* tetragonal SrAu2Sn2 (P4/nmm, tetragonal): r2SCAN unit cell dimension a 4.691 Å, unit-cell parameter c 11.44 Å, mass per unit volume 9.482 g/cc, mean nearest-neighbour distance 2.900 Å, smallest interatomic separation 2.679 Å
* rhombohedral Ti3MoC3N (R3m, rhombohedral), (11-20) face, 6.0-Å-thick slab: r2SCAN DOS near EF (about ±0.2 eV) 0.503 states/eV per atom
* rhombohedral Cu6Al (R-3m, rhombohedral), (11-20) face, 3.9-Å-thick slab: PET-OMat-S (machine-learned potential) surface energy 1.55 J/m²
* tetragonal LiCd2AlSe4 (I-4, tetragonal), point defect V_Al^0, 40-site supercell, all Δμ = 0 relative to the elemental phases: HSE06 (remark: doubtful: it includes the strain energy of another functional's geometry) defect formation energy 6.09 eV
* L12 TaRh3, point defect Cr_Rh, site fraction 1/24: HSE06 DOS near EF (about ±0.4 eV) 0.356 states/eV per atom, degree of spin polarisation around EF 1.60 %, largest on-site spin moment 3.350 μ_B
* monoclinic Sn5Te6 (C2/m, monoclinic), point defect P_Te (site 1 of 3), site fraction 1/18: HSE06 DOS near EF (about ±0.4 eV) 0.457 states/eV per atom
* hexagonal Ba5Ga5Si (P-6m2, hexagonal), point defect Ge_Si, site fraction 1/4: PBEsol (remark: doubtful) DOS near EF (about ±0.4 eV) 0.421 states/eV per atom
* trigonal Nb4MoCN4 (P3m1, trigonal), point defect Nb_Mo^0, periodic cell with 40 atoms: PBEsol DOS near EF (about ±0.4 eV) 0.206 states/eV per atom
* monoclinic Hf2Ta3VC6 (C2/m, monoclinic), (100) face, 14.1-Å-thick slab: r2SCAN mean nearest-neighbour distance 2.154 Å, slab thickness between the outermost nuclei 12.57 Å, smallest interatomic separation 2.006 Å
* orthorhombic W2TiMoTe8 (Pmm2, orthorhombic), point defect Te_W^0 (site 1 of 2), 24-site supercell, all Δμ = 0 relative to the elemental phases: r²SCAN-L (remark: doubtful: it includes the strain energy of another functional's geometry) defect formation energy 2.77 eV
* orthorhombic TiMn2Pt3 (Cmmm, orthorhombic): LDA (remark: not the ground state) magnetization M 1.13 μ_B/atom
* Bi2MnNiO6 (P21/c): HSE06 theoretical maximum gap around the Fermi energy 1.958 eV, theoretical E_gap (HOMO-LUMO) 1.958 eV, largest on-site spin moment 2.858 μ_B
* WMoSeTe3, 2D form: TM (remark: doubtful) electron affinity (EA) 3.99 eV
* monoclinic RbInAs (C2/m, monoclinic), point defect Ge_In, site fraction 1/12: LDA (remark: doubtful: it includes the strain energy of another functional's geometry) substitutional energy 0.86 eV
* orthorhombic Ba2Pd3Ga4Sn (C222, orthorhombic), point defect Sr_Ba, site fraction 1/6: PBEsol DOS near EF (about ±0.4 eV) 0.502 states/eV per atom
* orthorhombic Sc4HfN5 (Immm, orthorhombic), (010) face, 8.9-Å-thick slab: HSE06 theoretical band gap 0.00 eV